{"compound": "Hf2WC3", "space_group": "C2/m", "method": "r2SCAN", "formation energy [eV per atom]": -0.70}
{"compound": "Rh2BeTe", "space_group": "P4/nmm", "method": "PBE", "formation energy [eV per atom]": -0.43}